the reaction Ru(dmpd)2* → Ru(dmpd)* + dmpd* on Ru(10-15) precovered with 1.2 dmpd per nm² (1.69 nm² cell, dmpd: 2,4-dimethylpentadienyl) was studied in harmonic transition-state theory on optB88-vdW//rev-vdW-DF2 (remark: the same calculation in rev-vdW-DF2 missed its lab check on clean surfaces' barriers; an adsorbed state may be short-lived; a lower path may have been missed; the saddle is mainly another motion than the bond's breaking; may be too fast, as any rise to the separated fragments isn't counted; DFT didn't follow the whole path), where its log10 of the forward rate constant in s⁻¹ (200 °C) equals 11.5, its log10 of the forward rate constant in s⁻¹ (300 °C) equals 11.9 and its log10 of the forward rate constant in s⁻¹ (400 °C) equals 12.2.